DFT results

Q: What does transition-state theory on optB88-vdW//r2SCAN+rVV10 give for bis(ethylcyclopentadienyl)ruthenium adsorbed on a full inhibitor layer of 1,3-diisopropylimidazol-2-ylidene (bound by IiPr → C9H15N2* + ½ H2; 1.7 per nm²), less one molecule per cell, on pristine TiN(100) (surface cell area 1.78 nm²) (remark: not checked against measurements; its electronic state is in doubt; with estimated vibrations)?
A: The Arrhenius parameter Ea of molecular desorption at 250 °C is 1.22 eV, the log10 of the rate coefficient for molecular desorption in s⁻¹ at 150 °C is 3.7, the log10 of the rate coefficient for molecular desorption in s⁻¹ at 250 °C is 6.5 and the log10 of the rate coefficient for molecular desorption in s⁻¹ at 350 °C is 8.4.

Q: What does transition-state theory on r2SCAN+rVV10 give for HfCl4 adsorbed on a-HfO2 with 6.7 F/nm² (surface cell area 1.19 nm²) (remark: not checked against measurements; includes a rearrangement of the surface; one patch of a glass that a learned potential made; the slab has a lower form)?
A: The Arrhenius parameter Ea of molecular desorption at 250 °C is 1.84 eV, the log10 of the pre-exponential for desorption of the adsorbed molecule without reaction, in s⁻¹, at 250 °C is 17.6, the log10 of the rate coefficient for molecular desorption in s⁻¹ at 150 °C is -4.3, the log10 of the rate coefficient for molecular desorption in s⁻¹ at 250 °C is -0.1, the log10 of the rate coefficient for molecular desorption in s⁻¹ at 350 °C is 2.7 and the log10 of the rate coefficient for molecular desorption in s⁻¹ at 450 °C is 4.7.

Task: estimate the transition-state theory on optB88-vdW//r2SCAN+rVV10 result for tetrakis(dimethylamido)hafnium adsorbed on a full inhibitor layer of imidazole (bound by imidazole → C3H3N2* + ½ H2; 6.1 per nm²), less one molecule per cell, on bare W(110) (1.48 nm² cell, gas at 10 Pa) (remark: not checked against measurements; the inhibitors move aside, over an unknown barrier; with estimated vibrations).
Answer: log10 of the equilibrium fractional coverage of the molecular (non-dissociated) precursor state at 250 °C, ignoring its reactions -3.8

Q: What does RPBE//r2SCAN+rVV10 give for the reaction Mn(EtCp)2 → Mn(EtCp)* + EtCp* (Mn(EtCp)2 = bis(ethylcyclopentadienyl)manganese) on clean (0001) surface of ruthenium (surface cell area 1.01 nm²) (remark: not checked against measurements; the gas's spin state is unsure)?
A: The final-state energy with products adsorbed, relative to reactants at infinite separation is -2.15 eV.